First-principles data

Si, germanium-vacancy complex (V_Si–Ge_Si), charge +1, spin 1/2, about Cs symmetry, nucleus: Si with 3 Si at 2.34 to 2.37 Å, 3.86 Å from the atom with the most spin, mean of 2 alike | HSE06 (remark: sensitive to the k-mesh) | local spin population from Voronoi analysis 0.022 electrons | PAW-sphere s spin population of the atom 0.003 electrons | p-orbital spin population in the atom's PAW sphere 0.004 electrons | N_d↑ − N_d↓ in the atom's PAW sphere 0.001 electrons